First-principles data

## NdCu₂Si₂ [I4/mmm]
r²SCAN results
formation energy: -0.6 eV per atom

## ZrSnO₄ [Cmmm]
PBE0 results
formation energy: -2.6 eV per atom

## CuAlOTe [P4/nmm]
r²SCAN results
formation energy: -1.1 eV per atom

## LaMg₁₁Rh [C2/m]
r²SCAN results
formation energy: -0.2 eV per atom

## KLi₂P [Pmmn]
r2SCAN+rVV10 results
formation energy: -0.7 eV per atom

## KSn [I4₁/acd]
r²SCAN results
formation energy: -0.4 eV per atom

## Ca₂In₂Se₅ [P3̄m1]
r2SCAN+rVV10 results
formation energy: -1.4 eV per atom

## SrLaZnRuO₆ [F4̄3m]
r²SCAN results
formation energy: -2.3 eV per atom

## MgCdZn₂Se₄ [I4̄2m]
HSE06 results
formation energy: -1.0 eV per atom

## ZrTiInN [P3̄m1]
HSE06 results
formation energy: -1.1 eV per atom

## Y2InN [P63/mmc]
r²SCAN results
formation energy: -1.2 eV per atom

## Cu₂CdGeTe₃S [Cm]
HSE06 results
formation energy: -0.3 eV per atom

## LiSmTe₂ [R3̄m]
r²SCAN results
formation energy: -1.5 eV per atom

## CaNi₂Al [P6₃/mmc]
r²SCAN results
formation energy: -0.4 eV per atom

## ScIn₃S₆ [I4₁/amd]
r²SCAN results
formation energy: -1.1 eV per atom

## LiNbO3-type zinc metatitanate
r²SCAN results
formation energy: -2.6 eV per atom
expt.: ZnTiO3 (R-3): formation enthalpy -309.1 kcal/mol (298 K)

## MoGeSi [I4mm]
r²SCAN results
formation energy: -0.3 eV per atom

## BaPdGe₂ [Cmcm]
r²SCAN results
formation energy: -0.7 eV per atom

## Cd₂MnTe₃ [P3m1]
r2SCAN+rVV10 results
formation energy: -0.5 eV per atom

## Cr₃AlC₂ MAX phase
PBEsol results
formation energy: -0.1 eV per atom

## BaZn₂Sb₂ [Pnma]
PBEsol results
formation energy: -0.5 eV per atom

## BaTbSb [I4/mmm]
r²SCAN results
formation energy: -1.0 eV per atom

## Pb₂La₄I₂Cl [P3̄m1]
rev-vdW-DF2 results
formation energy: -1.2 eV per atom

## Y₉In₃O₂ [P3̄m1]
r²SCAN results
formation energy: -1.2 eV per atom